Calculated properties

## Ca₂SrSb₂ in P3̄m1
r2SCAN+rVV10, without spin-orbit coupling, averaged at 300 K, over all directions results
average effective mass of holes: 0.65 m_e